Simulation summary

| Compound | Symmetry | System | Theory | Remark | Result |
|---|---|---|---|---|---|
| SnC₉Si₂ | P4̄m2 | +3.6% uniaxial strain along [110], other dimensions held | HSE06 | - | theoretical smallest direct gap 0.904 eV |
| monoclinic benzene (C₆H₆) | - | +1.5% biaxial strain in the (001) plane | HSE06+BSE | - | binding energy of the lowest direct exciton 2.216 eV; refractive index at 589 nm with excitons 1.875 |
| Sn₄AgPd | P4/mmm | - | r2SCAN | - | bulk modulus 74 GPa |
| Ag2CuNTe4 | P-42c | - | LDA | doubtful: it includes the strain energy of another functional's geometry | energy relative to the I-4 order 4.613 meV/atom |
| TiW2CrN4 | P3m1 | -1.2% biaxial strain in the (0001) plane | r2SCAN | - | density of states within about 0.4 eV of the Fermi level 0.501 states/eV per atom; energy relative to the unstrained cell 6.973 meV/atom; mean in-plane stress, positive in tension -9.725 GPa |
| Sn₃In₃Au₄Sb₂ | R3m | +1% biaxial strain in the (0001) plane | PBEsol | - | density of states within about 0.4 eV of the Fermi level 0.433 states/eV per atom; energy relative to the unstrained cell 0.483 meV/atom; mean in-plane stress, positive in tension 0.231 GPa |
| Al₂Cu₄Ni | R3̄m | +2.4% uniaxial strain along [11-20] | PBEsol | - | density of states within about 0.2 eV of the Fermi level 0.373 states/eV per atom; energy relative to the unstrained cell 2.084 meV/atom; uniaxial stress, positive in tension 2.442 GPa |
| Fe₇TaZr | Cm | - | PBEsol+DMFT | - | theoretical band gap 0.00 eV |
| indium selenide iodide | P3m1 | on the lattice of InSeBr | LDA | - | hole mass (harmonic mean over directions) 0.435 m_e |
| K3Na2AuO2Te | P-4m2 | +2% biaxial strain in the (001) plane | r2SCAN | - | hole mass (harmonic mean over directions) 1.654 m_e; energy relative to the unstrained cell 3.550 meV/atom; mean in-plane stress, positive in tension 1.019 GPa |
| AlGaPSb | P4̄m2 | - | r2SCAN | - | volume 24.5 Å³ per atom |
| InPtTi₆ | Pm3̄ | - | SCAN+rVV10 | - | formation energy -0.54 eV per atom |
| Mg2Sn2PAs3 | Pm | - | PBEsol+D3(BJ) | doubtful: it includes the strain energy of another functional's geometry | formation energy -0.18 eV per atom |
| C₂As₂F₁₂N₂Te₄ | P2₁/c | at 3 GPa | rVV10 | - | volume 16.4 Å³ per atom |
| HgPbSe2 | P-4m2 | on the lattice of HgPbS2 | HSE06 | - | theoretical smallest direct gap 1.310 eV |
| Sn₃Pb₃SSe₅ | P3m1 | - | TPSS | doubtful: the gap is so narrow that the bands may be inverted | hole mass (harmonic mean over directions) 0.220 m_e |
| Mo₅Ta₂ | C2/m | - | r2SCAN+SOC | doubtful: it includes the strain energy of another functional's geometry | formation energy -0.15 eV per atom |
| Au₂LaSbAs | P4/nmm | on the lattice of LaPd2SbAs | HSE12s | doubtful | density of states within about 0.2 eV of the Fermi level 0.190 states/eV per atom |
| Cu5Sn | R32 | - | PBEsol | - | formation energy 0.00 eV per atom |
| BaZrN2 | P4/nmm | +3% uniaxial strain along [001] | r2SCAN+rVV10 | - | volume 18.4 Å³ per atom |
| Y4Pt3Ga | Pmm2 | +2% biaxial strain in the (001) plane | HISS+SOC | - | theoretical band gap 0.00 eV |
| Ga₃RhCa₄ | Pmm2 | - | vdW-DF-cx | - | density of states within about 0.2 eV of the Fermi level 0.595 states/eV per atom |
| YAuOS | Cmme | -1% biaxial strain in the (001) plane | r2SCAN | - | energy relative to the unstrained cell 2.058 meV/atom; mean in-plane stress, positive in tension -1.808 GPa |
| Cu₂LaSi | Cmcm | - | PET-OMAD-S (machine-learned potential) | - | volume 17.7 Å³ per atom |